formula & system & method & largest F-Mo-N angle [degrees] \\
\hline
gaseous MoF5(hmds) & name: (bis(trimethylsilyl)amido)pentafluoromolybdenum & ωB97X-D3(BJ) & 179 \\